| Crystal | Space group | Theory | Remark | Result | expt. |
|---|---|---|---|---|---|
| ScAuF4 | R-3m | PBE | - | crystallographic density Dx 6.264 g/cm^3; mean nearest-neighbour distance 2.187 Å; unit-cell edge length a 3.771 Å; c lattice constant 20.52 Å; mean Au-site bond distance (CN = 8) 2.680 Å | - |
| In3PSb2 | Cmmm | PBE | doubtful: the cell's symmetry or starting geometry may have kept it from a lower structure | crystallographic density Dx 6.424 g/cm^3; mean nearest-neighbour distance 2.899 Å; unit-cell edge length a 5.987 Å; lattice constant b 17.95 Å; c lattice constant 5.956 Å | - |
| GaInBAs3 | P3m1 | PBE | - | crystallographic density Dx 5.232 g/cm^3; mean nearest-neighbour distance 2.325 Å; unit-cell edge length a 3.950 Å; c lattice constant 9.870 Å; mean B-site bond distance (CN = 4) 2.289 Å | - |
| ZrCo2NiGe4 | Pm | PBEsol | - | crystallographic density Dx 8.003 g/cm^3; mean nearest-neighbour distance 2.398 Å; unit-cell edge length a 5.018 Å; lattice constant b 3.750 Å; c lattice constant 6.157 Å; lattice angle β of the conventional cell 91.47 deg | - |
| NiCoP2 | P4/mmm | LDA | - | crystallographic density Dx 6.885 g/cm^3; mean nearest-neighbour distance 2.401 Å; unit-cell edge length a 2.792 Å; c lattice constant 5.555 Å; mean P-site bond distance (CN = 14) 2.574 Å | - |
| CaSrAsCl | Pmmm | PBEsol | - | crystallographic density Dx 3.588 g/cm^3; mean nearest-neighbour distance 2.888 Å; unit-cell edge length a 4.354 Å; lattice constant b 4.380 Å; c lattice constant 5.777 Å; mean Cl-site bond distance (CN = 4) 2.988 Å | - |
| TiSi3C3Sn | P3m1 | PBE | - | crystallographic density Dx 4.216 g/cm^3; mean nearest-neighbour distance 2.007 Å; unit-cell edge length a 3.195 Å; c lattice constant 12.78 Å; mean Ti-site bond distance (CN = 4) 2.670 Å | - |
| hexagonal pentatitanium trisilicide | - | PBEsol | - | crystallographic density Dx 4.460 g/cm^3; mean nearest-neighbour distance 2.545 Å; unit-cell edge length a 7.406 Å; c lattice constant 5.073 Å; mean first-shell distance ⟨R⟩ for the Ti site 2.874 Å | density 4.32 g/cm³ (pycnometry), a = 7.444 Å (hexagonal) |
| rutile vanadium(IV) oxide | P42/mnm | PBEsol | - | crystallographic density Dx 4.763 g/cm^3; mean nearest-neighbour distance 1.907 Å; unit-cell edge length a 4.540 Å; c lattice constant 2.806 Å; mean V-site bond distance (CN = 6) 1.911 Å | density 4.65 g/cm³ (C4 (rutile type)), a = 4.55, c = 2.86 Å (rutile, high-temperature phase, above 68 C) |
| NbSi3C4 | P3m1 | PBE | - | crystallographic density Dx 4.082 g/cm^3; mean nearest-neighbour distance 1.928 Å; unit-cell edge length a 3.148 Å; c lattice constant 10.67 Å; mean Nb-site bond distance (CN = 4) 2.079 Å | - |
| In2NSb | R3m | PBE | - | crystallographic density Dx 6.106 g/cm^3; mean nearest-neighbour distance 2.375 Å; unit-cell edge length a 3.971 Å; c lattice constant 21.83 Å; mean Sb-site bond distance (CN = 4) 2.847 Å | - |
| Pb2FeTaO6 (lead ferrotantalate) | P4/mmm | PBE | not the ground state | crystallographic density Dx 9.466 g/cm^3; mean nearest-neighbour distance 2.132 Å; unit-cell edge length a 3.985 Å; c lattice constant 8.252 Å; mean Pb-site bond distance (CN = 12) 2.862 Å | - |
| Ge5Sn7 | Cm | PBEsol | - | crystallographic density Dx 5.583 g/cm^3; mean nearest-neighbour distance 2.615 Å; unit-cell edge length a 22.66 Å; lattice constant b 4.355 Å; c lattice constant 7.197 Å; lattice angle β of the conventional cell 90.05 deg | - |
| Na4SrSe2F2 | P4/mmm | PBE+D3(BJ) | - | crystallographic density Dx 2.575 g/cm^3; mean nearest-neighbour distance 2.514 Å; unit-cell edge length a 4.354 Å; c lattice constant 12.77 Å; mean first-shell distance ⟨R⟩ for the Se site 2.891 Å | - |
| SnAu3 | Fm-3m | r²SCAN | - | crystallographic density Dx 15.24 g/cm^3; mean nearest-neighbour distance 2.928 Å; unit-cell edge length a 6.762 Å; mean Sn-site bond distance (CN = 8) 2.928 Å | - |
| InAlNSb | P3m1 | PBEsol | - | crystallographic density Dx 5.394 g/cm^3; mean nearest-neighbour distance 2.157 Å; unit-cell edge length a 3.877 Å; c lattice constant 6.566 Å; mean N-site bond distance (CN = 4) 2.194 Å | - |
| ZrSi5Ge6 | P3m1 | r²SCAN | - | crystallographic density Dx 4.110 g/cm^3; mean nearest-neighbour distance 2.421 Å; unit-cell edge length a 3.935 Å; c lattice constant 20.10 Å; mean Zr-site bond distance (CN = 4) 2.637 Å | - |
| BaCsBr3 | Pnma | r²SCAN | - | crystallographic density Dx 4.054 g/cm^3; mean nearest-neighbour distance 3.299 Å; unit-cell edge length a 8.658 Å; lattice constant b 5.010 Å; c lattice constant 19.26 Å; mean Ba-site bond distance (CN = 6) 3.281 Å | BaCsBr3 (phase not stated): density 3.8 g/cm³ (single crystal, Eu-doped) |
| ordered Hf0.5Zr0.5S2 | P-4m2 | PBE | - | crystallographic density Dx 5.332 g/cm^3; mean nearest-neighbour distance 2.544 Å; unit-cell edge length a 4.398 Å; c lattice constant 6.407 Å; mean S-site bond distance (CN = 2) 2.544 Å | - |
| Pb6OSe5 | C2/m | PBE | - | crystallographic density Dx 8.108 g/cm^3; mean nearest-neighbour distance 2.873 Å; unit-cell edge length a 22.19 Å; lattice constant b 4.332 Å; c lattice constant 7.461 Å; lattice angle β of the conventional cell 109.2 deg | - |
| Pt3Cd | Pm-3m | PBEsol | - | crystallographic density Dx 18.36 g/cm^3; mean nearest-neighbour distance 2.815 Å; unit-cell edge length a 3.981 Å; mean Cd-site bond distance (CN = 12) 2.815 Å | a = 3.977 Å (α', ordered Cu3Au type) |
| NiAs-type titanium(II) sulfide | - | PBEsol | - | crystallographic density Dx 4.647 g/cm^3; mean nearest-neighbour distance 2.449 Å; unit-cell edge length a 3.208 Å; c lattice constant 6.409 Å; min. NN distance for Ti 2.449 Å | density 4.57 g/cm³ (x-ray), a = 3.31 Å (NiAs type) |
| NiAs-type manganese monoantimonide | - | PBE | not the ground state | crystallographic density Dx 7.282 g/cm^3; mean nearest-neighbour distance 2.734 Å; unit-cell edge length a 4.044 Å; c lattice constant 5.690 Å; mean Sb-site bond distance (CN = 6) 2.734 Å | density 6.9 g/cm³, a = 4.12, c = 5.78 Å (NiAs type, composition may deviate from nominal) |
| TaNbC2 | P2/m | PBEsol | - | crystallographic density Dx 11.26 g/cm^3; mean nearest-neighbour distance 2.222 Å | - |
| Ti2CH | R-3m | PBEsol | - | crystallographic density Dx 4.649 g/cm^3; mean nearest-neighbour distance 2.113 Å; unit-cell edge length a 3.074 Å; c lattice constant 14.24 Å; mean Ti-site bond distance (CN = 6) 2.136 Å | - |
| SnPtPdAu | F-43m | PBE | - | crystallographic density Dx 14.65 g/cm^3; mean nearest-neighbour distance 2.832 Å; unit-cell edge length a 6.541 Å; mean Pd-site bond distance (CN = 8) 2.832 Å | - |
| AlVCSi | R3m | PBE | - | crystallographic density Dx 4.095 g/cm^3; mean nearest-neighbour distance 2.170 Å; unit-cell edge length a 2.948 Å; c lattice constant 19.08 Å; mean V-site bond distance (CN = 3) 2.073 Å | - |
| ordered CdSe0.5Te0.5 | R3m | PBE | - | crystallographic density Dx 5.440 g/cm^3; mean nearest-neighbour distance 2.730 Å; unit-cell edge length a 4.533 Å; c lattice constant 22.20 Å; mean Cd-site bond distance (CN = 4) 2.778 Å | - |
| GeV2Te4 | I-4m2 | PBEsol | - | crystallographic density Dx 6.516 g/cm^3; mean nearest-neighbour distance 2.724 Å; unit-cell edge length a 5.578 Å; c lattice constant 11.22 Å; mean V-site bond distance (CN = 6) 2.765 Å | - |
| ordered Ba0.5Ca0.5RuO3 | Imm2 | PBE | - | crystallographic density Dx 6.307 g/cm^3; mean nearest-neighbour distance 2.101 Å; unit-cell edge length a 5.638 Å; lattice constant b 7.882 Å; c lattice constant 5.634 Å; mean Ca-site bond distance (CN = 12) 2.813 Å | - |
| Ti2VC2N | P-3m1 | PBEsol | - | crystallographic density Dx 5.497 g/cm^3; mean nearest-neighbour distance 2.094 Å; unit-cell edge length a 2.981 Å; c lattice constant 7.248 Å; mean V-site bond distance (CN = 6) 2.081 Å | - |
| BiNbO4 (bismuth orthoniobate) | P-4m2 | PBE | - | crystallographic density Dx 7.891 g/cm^3; mean nearest-neighbour distance 2.130 Å; unit-cell edge length a 3.609 Å; c lattice constant 5.912 Å; mean Nb-site bond distance (CN = 4) 1.995 Å | BiNbO4 (phase not stated): density 7.297 g/cm³ (from XRD lattice parameters) |